Calculated properties

formula, system, method, remark, reaction energy of the ligand's uptake [eV]
clean m-HfO2(-111), "reaction Hf(tfac)2* + Htfac(g) → Hf(tfac)3* + H* (on O) (tfac = trifluoroacetylacetonate) at a top Hf atom (originally bonded to 6 O), periodic surface cell, 1.31 nm² in area", rev-vdW-DF2//r²SCAN+rVV10, not checked against measurements; a state may be metastable; crowded by its periodic images; the last uptake includes an O atom's return to its site, -0.04
YF3(010) surface, "reaction Y(NMe2)2* + F* + Ga(NMe2)3(g) → Y(NMe2)3* + GaF(NMe2)2(g) at a top Y atom (originally bonded to 8 F), periodic surface cell, 1.66 nm² in area", RPBE//r²SCAN+rVV10, not checked against measurements; a state may be metastable, 2.92
"In2O3 (bixbyite), (111) surface, no adsorbates", "reaction In(SCH3)* + CH3SH(g) → In(SCH3)2* + H* (on O) at a top In atom (originally bonded to 5 O), periodic surface cell, 1.78 nm² in area", rev-vdW-DF2//r²SCAN+rVV10, not checked against measurements; a state may be metastable, -1.25
"fluorinated wz-ZnO(10-10), 11.9 F nm⁻²", "reaction Zn(acac)* + F* + Sn(acac)2(g) → Zn(acac)2* + SnF(acac)(g) at a top Zn atom (originally bonded to 4 F and 1 O), periodic surface cell, 1.34 nm² in area", r²SCAN+rVV10, "not checked against measurements; crowded by its periodic images; the surface is metastable, as it has a lower form", -0.83
non-crystalline Al2O3 with 7.2 F atoms per square nanometre, "reaction AlI2* + F* + SiI4(g) → AlI3* + SiFI3(g) at a top Al atom (originally bonded to 2 O and 2 F), periodic surface cell, 1.11 nm² in area", HSE06-D3(BJ)//r²SCAN+rVV10, "not checked against measurements; a state may be metastable; one patch of a glass that a learned potential made; the surface is metastable, as it has a lower form", 0.71
fluorinated (-111) facet of m-HfO2 carrying 18.3 F per square nanometre, "reaction Hf* + F* + SiBr4(g) → HfBr* + SiFBr3(g) at a top Hf atom (originally bonded to already come out onto the surface, 6.3 Å from its site, and has 6 F), restructured surface, 1.31 nm² supercell", RPBE//r²SCAN+rVV10, "not checked against measurements; the surface has many rebuilt forms, and lower ones may exist; the surface is metastable, as it has a lower form", -0.49
ScF3(100) surface at its five-coordinated site, "reaction Sc(CH3)2* + F* + CH4(g) → Sc(CH3)3* + HF(g) at a top Sc atom (originally bonded to 5 F), periodic surface cell, 1.62 nm² in area", rev-vdW-DF2//r²SCAN+rVV10, not checked against measurements, 2.78
"α-AlF3(01-12), 5c site", "reaction Al(CH3)2* + F* + CH4(g) → Al(CH3)3* + HF(g) at a top Al atom (originally bonded to 5 F), periodic surface cell, 1.92 nm² in area", r²SCAN+rVV10, not checked against measurements; a state may be metastable; includes a rearrangement of the surface, 3.05
GaF3(01-12) surface at its five-coordinated site, "reaction Ga* + F* + HI(g) → GaI* + HF(g) at a top Ga atom (originally bonded to 5 F), periodic surface cell, 2.01 nm² in area", r²SCAN+rVV10, not checked against measurements; a state may be metastable, -0.36
"fluorinated beta-Ga2O3(010), 11.6 F/nm²", "reaction Ga* + CO(g) → Ga(CO)* at a top Ga atom (originally bonded to 3 F and 2 O), periodic surface cell, 1.37 nm² in area", rev-vdW-DF2//r²SCAN+rVV10, "not checked against measurements; the surface is metastable, as it has a lower form", -0.69
SnF4(001) surface, "reaction Sn* + F* + H2(g) → SnH* + HF(g) at a top Sn atom (originally bonded to 6 F), periodic surface cell, 1.65 nm² in area", rev-vdW-DF2//r²SCAN+rVV10, not checked against measurements; a state may be metastable, 0.08
NiCl2(10-14) slab with one more NiCl2 unit, "reaction Ni(hfac)* + Cl* + Hhfac(g) → Ni(hfac)2* + HCl(g) at the added Ni atom (originally bonded to 4 Cl), periodic surface cell, 1.44 nm² in area", RPBE//r²SCAN+rVV10, not checked against measurements; crowded by its periodic images, 0.57
amorphous SiO2 with 1.4 free OH per nm², "reaction Si* + HCOOH(g) → Si(HCOO)* + H* (on O) at a top Si atom (originally bonded to 4 O), periodic surface cell, 1.45 nm² in area", HSE06-D3(BJ)//r²SCAN+rVV10, "not checked against measurements; one patch of a glass that a learned potential made; the site is in a strained three-membered ring; the surface is metastable, as it has a lower form", -1.70
HfF4(100) surface, "reaction Hf* + F* + C2H6(g) → Hf(C2H5)* + HF(g) at a top Hf atom (originally bonded to 6 F), periodic surface cell, 1.52 nm² in area", r²SCAN+rVV10, not checked against measurements, 2.18
amorphous HfOF2, "reaction Hf(hfac)3* + F* + Hhfac(g) → Hf(hfac)4* + HF(g) at a top Hf atom (originally bonded to 6 F), periodic surface cell, 1.39 nm² in area", ωB97M-V//r²SCAN+rVV10, not checked against measurements; a state may be metastable; crowded by its periodic images; one site of one small amorphous model, 0.60
SrF2(111) surface, "reaction Sr(acac)* + F* + Sn(acac)2(g) → Sr(acac)2* + SnF(acac)(g) at a top Sr atom (originally bonded to 7 F), periodic surface cell, 1.29 nm² in area", RPBE//r²SCAN+rVV10, not checked against measurements; crowded by its periodic images, 0.84
amorphous AlOF, "reaction Al* + F* + SiCl4(g) → AlCl* + SiFCl3(g) at a top Al atom (originally bonded to 4 F and 2 O), in a rebuilt form of the surface, 1.39 nm² cell", RPBE//r²SCAN+rVV10, not checked against measurements; one site of one small amorphous model, -0.03
HfF4(100) surface, "reaction Hf(CO)* + CO(g) → Hf(CO)2* at a top Hf atom (originally bonded to 6 F), periodic surface cell, 1.52 nm² in area", r²SCAN+rVV10, not checked against measurements, -0.39
LiF(100) surface, "reaction Li* + F* + SiCl4(g) → LiCl* + SiFCl3(g) at a top Li atom (originally bonded to 5 F), periodic surface cell, 1.18 nm² in area", HSE06-D3(BJ)//r²SCAN+rVV10, not checked against measurements, -0.34
Ru(0001) slab with an adatom, "reaction Ru(acac)2* + Hacac(g) → Ru(acac)3* + 0.5 H2(g) at the added Ru atom (originally bonded to 3 Ru), periodic surface cell, 1.57 nm² in area", RPBE//r²SCAN+rVV10, not checked against measurements; crowded by its periodic images; its electronic state is in doubt, 1.14
anatase TiO2(101) without adsorbates, "reaction Ti(hfac)* + Hhfac(g) → Ti(hfac)2* + H* (on O) at a top Ti atom (originally bonded to 5 O), periodic surface cell, 1.55 nm² in area", rev-vdW-DF2//r²SCAN+rVV10, not checked against measurements; a state may be metastable; crowded by its periodic images, -0.07
ZrF4(-111) in the β phase, "reaction Zr* + F* + SiI4(g) → ZrI* + SiFI3(g) at a top Zr atom (originally bonded to 6 F), periodic surface cell, 1.80 nm² in area", r²SCAN+rVV10, not checked against measurements, -0.17
LaF3(0001), "reaction LaI* + F* + SiI4(g) → LaI2* + SiFI3(g) at a top La atom (originally bonded to 9 F), 1.33 nm² cell", ωB97M-V//r²SCAN+rVV10, not checked against measurements, -0.78